DFT results

| Formula | Case | Method | Remark | Result |
|---|---|---|---|---|
| 2H-AlN | substitutional silicon impurity at the aluminum site (SiAl), charge 0, spin 1/2, about Cs symmetry, nucleus: Al with 4 N at 1.88 to 1.95 Å, 2.85 Å from the atom with the most spin, mean of 2 alike | HSE06 hybrid DFT | this charge is never the stable one | quadrupole coupling constant CQ(²⁷Al) -2.75 MHz; η_EFG 0.38; Voronoi atomic spin population ρ 0.113 electrons; Ns↑ − Ns↓ in the atom's PAW sphere 0.002 electrons; p-orbital spin population in the atom's PAW sphere 0.015 electrons; integrated d spin density inside the atomic PAW sphere 0.013 electrons |
| α-Al2O3 | defect pair of a substitutional nitrogen impurity at the oxygen site and an oxygen monovacancy (NO–VO), charge +2, spin 1/2, about C1 symmetry, nucleus: Al with 4 O at 1.80 to 1.92 Å and 1 N at 1.92 Å, 1.92 Å from the atom with the most spin | DD-PBE0 on HSE06 geometries | - | quadrupole coupling constant CQ(²⁷Al) 10.3 MHz; Voronoi atomic spin population ρ -0.005 electrons |